orthorhombic ordered Sn0.25Ge0.75Se0.75Te0.25 [Amm2], +2% equibiaxial strain in (100), other strain components zero | GGA-PBEsol | strong-absorption edge at α = 10 × 10⁴ cm⁻¹ 0.849 eV | reflectance (589 nm) 70.17 % | optical constant n at 589 nm 4.144 | extinction coefficient at 589 nm 5.394 | optical constant n at 193 nm 1.108 | extinction coefficient at 193 nm 1.982
monoclinic C12H20CoN2O12 [C2/m], at 2 GPa | r2SCAN+rVV10 | lowest Γ-point phonon frequency excluding acoustic modes (imaginary reported as negative) -786.2 1/cm
trigonal Pb3STe2 [P3m1] | LDA (remark: doubtful) | formation energy per atom -0.3 eV per atom
monoclinic SrCF [C2/m] | LDA | V/N 17 Å³/atom
H8N2ClF [F-43m], at 5 GPa | HSE06 | unit-cell edge length a 6.970 Å | D_calc 1.776 g/cm3 | average nearest-neighbor distance ⟨dNN⟩ 1.190 Å | minimum first-shell distance around F 1.983 Å | first-shell F bond distance (max.) 1.983 Å | relative volume change -11.90 %
orthorhombic lanthanum iron oxide (La2FeO4) [Fmmm] | SOGGA | DOS within ~0.4 eV of EF 0.345 states/eV per atom | degree of spin polarisation around EF -50.66 % | largest local magnetic moment (spin contribution) 2.880 Bohr magnetons
rhombohedral IrNiGe2Si2 [R-3m] | GGA-PBEsol | V/N 15 Å³/atom
tetragonal intermetallic Hf2Co2Ag [P4/mbm] | r²SCAN (remark: doubtful: the k-mesh, or the interpolation on it, may be too coarse) | DOS within ~0.2 eV of EF 0.676 states/eV per atom
Sc2Sb2Se3Te3 [Pm] | HSE06+D3 | computed bandgap 0.7 eV
rhombohedral osmium thallium bromide (OsTlBr6) [R-3m], using the OsTlCl6 cell parameters | LDA | net magnetization 0.0 μ_B/atom
rhombohedral Ge3Si4C3 [R3m], under uniaxial strain of +3% in the [11-20] direction | r²SCAN | mean lateral strain ε_lat -0.521 %
NiGa4 [P3121] | r²SCAN | DOS within ~0.4 eV of EF 0.340 states/eV per atom
Sn4Pb2S3Te3 [Pm] | HLE17 | computed direct gap Eg,dir 0.518 eV
Ce2AgAuSi2 [P3m1] | MACE-MPA-0 (machine-learned potential) | V/N 22 Å³/atom
post-perovskite magnesium metagermanate, ε_biax = +1% in the (100) plane | rigid-ion Morse (force field) | total energy per atom referenced to zero strain 2.338 meV per atom | avg. in-plane stress (+ = tension) 3.911 GPa
tetragonal intermetallic CoIn2Ni9 [P4/mmm] | MACE-MPA-0 (machine-learned potential) | single-crystal elastic constant C44 102.7 GPa | polycrystalline Poisson's ratio ν (Hill average) 0.301 | speed of sound (longitudinal, polycrystalline) 5.433 km/s | transverse elastic wave velocity in the polycrystal 2.899 km/s | θD^el 417.3 K